hexagonal lanthanum oxide by r²SCAN => lowest zone-center optical phonon frequency (negative if imaginary) 102.2 cm^-1, lattice thermal conductivity at 300 K, averaged over x, y and z 4.191 W/(m·K), lattice thermal conductivity perpendicular to the c axis at 300 K 4.223 W/(m·K), lattice thermal conductivity parallel to c (300 K) 4.128 W/(m·K), Tr(κL)/3 at 300 K with zero isotopic mass variance 4.192 W/(m·K)
Hf2TiSiO8 in I-4m2 by mBEEF => mean atomic volume 11.3 Å3/atom
Bi2S2Te in C2/m, -0.75% uniaxial strain along [100] by PBE0 => calculated Eg 2.26 eV
La2Se3 in C2/m, on the lattice of Y2Se3 by r²SCAN => mean nearest-neighbor separation 2.884 Å, mean bond length between the La site and its 6 nearest neighbours 2.912 Å